| formula | symmetry | theory | result |
|---|---|---|---|
| Sc6SnSe3S2 | C2/m | r²SCAN | field gradient Vzz (Sn) -5.08 ×10²¹ V/m²; field gradient's asymmetry (Sn) 0.86; field gradient Vzz (S) -0.57 ×10²¹ V/m²; field gradient's asymmetry (S) 0.63; quadrupole coupling size (S) 0.952 MHz; highest NQR line (S) 0.506 MHz |
| RaCmF5 | C2/c | r²SCAN | sizes of spin moments (with spin-orbit coupling, Cm) 6.27 μB |
| MgSn2Te3 | Fddd, orthorhombic | r2SCAN+rVV10 | volume 30 Å³/atom |
| Ba4Mg | I4/mmm | r²SCAN | permittivity at 633 nm (ε1) -4.0; permittivity at 633 nm (ε2) 9.1 |
| MnSn2 | Fddd, orthorhombic | r²SCAN | computed band gap 0.0 eV |
| CuLi2N | Pnma, orthorhombic | r2SCAN+SOC | valence spin splitting 0.00 meV; valence spin splitting coefficient α 0.00 eV Å; conduction spin splitting 0.00 meV; conduction spin splitting coefficient α 0.00 eV Å |
| N3Nb2V4Zn3 | C2/c, monoclinic | r²SCAN | volume 12 Å³/atom |
| Ta8W2Mo | C2/m | r²SCAN | elastic constant (C11) 359 GPa; elastic constant (C12) 163 GPa; elastic constant (C13) 167 GPa; elastic constant (C22) 322 GPa; elastic constant (C23) 179 GPa; elastic constant (C33) 327 GPa |
| Ga4Ni4Y3 | I-43m, cubic | r²SCAN | interband ε2 (3 eV) 15; interband ε2 (5 eV) 7.3 |
| Hg2O5Te | Pna2_1, orthorhombic | r²SCAN | nearest neighbours (Te–O) 1.89 Å; nearest neighbours (Hg–O) 2.05 Å |
| BaGe2Zn2 | P4/nmm, tetragonal | r²SCAN | wavelength (dip in reflectance) 750 nm; reflectance (dip in reflectance) 43 % |
| LaScY6 | P4/mmm, tetragonal | r²SCAN | nearest neighbours (Y–Sc) 3.53 Å; nearest neighbours (Y–Y) 3.53 Å; nearest neighbours (La–Y) 3.60 Å |